## Al8N2P4SbAs (Amm2), ε_[001] = -2.25%, uniaxial
r2SCAN meta-GGA results
density of states within about 0.4 eV of the Fermi energy: 0.039 states/eV per atom
E_strain: 2.334 meV atom⁻¹
σ (uniaxial, tension positive): -1.732 GPa

## CuNi4Se8 (F-43m)
AM05 results
density of states within about 0.4 eV of the Fermi energy: 0.603 states/eV per atom

## Al3PtIrMo3 (P3), P3 chemical order, 50% hetero-pairs
r2SCAN meta-GGA results
density of states within about 0.4 eV of the Fermi energy: 0.759 states/eV per atom
total energy with respect to the R3-ordered phase: -4.301 meV atom⁻¹

## Ag2VGaO4 (C2/m)
GGA-PBEsol results
density of states within about 0.4 eV of the Fermi energy: 0.371 states/eV per atom
largest single-site spin moment (m_max): 1.476 Bohr magnetons

## Cu9MnNb2 (P4/mmm), lattice fixed to that of Nb2MnPt9
HSE06 hybrid DFT results
density of states within about 0.4 eV of the Fermi energy: 0.421 states/eV per atom
spin polarization around the Fermi energy: -28.59 %
largest single-site spin moment (m_max): 4.609 Bohr magnetons

## PtCo6Ge4 (P3m1)
DFT-LDA results
density of states within about 0.4 eV of the Fermi energy: 1.151 states/eV per atom
spin polarization around the Fermi energy: -28.83 %
largest single-site spin moment (m_max): 1.148 Bohr magnetons

## Al2CoCu2Nb (Pmma), ε_[010] = +2%, uniaxial
r2SCAN meta-GGA results
density of states within about 0.4 eV of the Fermi energy: 0.543 states/eV per atom
E_strain: 1.341 meV atom⁻¹
σ (uniaxial, tension positive): 1.265 GPa

## Mn6C2O (P42/mnm)
GGA-PBEsol results
density of states within about 0.4 eV of the Fermi energy: 0.908 states/eV per atom
spin polarization around the Fermi energy: 3.80 %
largest single-site spin moment (m_max): 1.992 Bohr magnetons

## Y2Ni6AlTl3 (C2/m), +3% biaxial strain in the (100) plane, other dimensions held
MS0 results
density of states within about 0.4 eV of the Fermi energy: 0.868 states/eV per atom

## CaCu2O3 (Pmmn), -0.5% biaxial strain in the (001) plane
r2SCAN meta-GGA results
density of states within about 0.4 eV of the Fermi energy: 0.276 states/eV per atom
E_strain: 0.344 meV atom⁻¹
average in-plane normal stress (+ tensile, − compressive): -0.976 GPa

## SnV3O8 (P2), (100) in-plane biaxial strain of +1.5%
GGA-PBEsol results
density of states within about 0.4 eV of the Fermi energy: 0.446 states/eV per atom
spin polarization around the Fermi energy: 88.68 %
largest single-site spin moment (m_max): 1.140 Bohr magnetons
E_strain: 4.015 meV atom⁻¹
average in-plane normal stress (+ tensile, − compressive): 4.418 GPa

## Al4Co5Ti3 (Pmm2)
DFT-LDA results
density of states within about 0.4 eV of the Fermi energy: 0.758 states/eV per atom
spin polarization around the Fermi energy: -3.87 %
largest single-site spin moment (m_max): 0.235 Bohr magnetons

## Sc2AsSb (R-3m), P2/m chemical order, 50% hetero-pairs
GGA-PBEsol results
density of states within about 0.4 eV of the Fermi energy: 0.226 states/eV per atom
total energy with respect to the R-3m-ordered phase: 0.000 meV atom⁻¹

## CoIrSi4 (R-3m)
r2SCAN meta-GGA results
density of states within about 0.4 eV of the Fermi energy: 0.320 states/eV per atom

## Al5CoRu5Mo (I-4m2)
rev-vdW-DF2 results
density of states within about 0.4 eV of the Fermi energy: 0.498 states/eV per atom

## In2Al4N3P3 (P3m1)
rSCAN results
density of states within about 0.4 eV of the Fermi energy: 0.041 states/eV per atom

## CoIr5 (Amm2), uudd state
LDA (VWN) results
density of states within about 0.4 eV of the Fermi energy: 1.310 states/eV per atom
largest single-site spin moment (m_max): 0.820 Bohr magnetons

## Bi4SnCd3Cu4 (P-43m)
rSCAN results
density of states within about 0.4 eV of the Fermi energy: 0.341 states/eV per atom

## Cr2CN (P-6m2)
DFT-LDA results
density of states within about 0.4 eV of the Fermi energy: 0.519 states/eV per atom

## Ni2Sc7Te2 (Imm2), ε_[100] = -3%, uniaxial
DFT-LDA results
density of states within about 0.4 eV of the Fermi energy: 0.937 states/eV per atom

## Y2Sr3BaO6 (C2)
vdW-DF3-opt1 results
density of states within about 0.4 eV of the Fermi energy: 0.235 states/eV per atom

## YTi3N4 (P63/mmc)
BEEF-vdW results
density of states within about 0.4 eV of the Fermi energy: 0.379 states/eV per atom

## Mo3TiSSe7 (Cm), 2 GPa
r²SCAN+rVV10 results
density of states within about 0.4 eV of the Fermi energy: 0.304 states/eV per atom

## Ni4Ti4GeSi3 (Pm), +1% uniaxial deformation along [100], cell otherwise fixed
DFT-LDA results
density of states within about 0.4 eV of the Fermi energy: 0.541 states/eV per atom

## GaNiSe2 (Fdd2)
SOGGA results
density of states within about 0.4 eV of the Fermi energy: 0.700 states/eV per atom

## GePb8C3 (P3m1)
DFT-LDA results
density of states within about 0.4 eV of the Fermi energy: 0.434 states/eV per atom

## HgCuAgGeSe4 (Aem2)
GGA-PBEsol results
density of states within about 0.4 eV of the Fermi energy: 0.283 states/eV per atom
total energy with respect to the I-4-ordered phase: 36.98 meV atom⁻¹

## C18H10Cl2P2O4 (P2_1/c)
PBEsol+D3(BJ) results
density of states within about 0.4 eV of the Fermi energy: 0.077 states/eV per atom

## Nb6V7 (R-3m)
r2SCAN meta-GGA results
density of states within about 0.4 eV of the Fermi energy: 0.995 states/eV per atom

## NbTaAsO7F (Amm2), lattice fixed to that of TaNbSbO7F
rMS-RPBEl results
density of states within about 0.4 eV of the Fermi energy: 0.219 states/eV per atom

## TaVS4 (P-1)
v2-sregTM results
remark: doubtful: the average over energy may be far from the value at the Fermi level itself, and can even change the other way
density of states within about 0.4 eV of the Fermi energy: 0.611 states/eV per atom

## Pd2La8Se2S3O (C2/m), 4.5 GPa
optB88-vdW results
density of states within about 0.4 eV of the Fermi energy: 0.599 states/eV per atom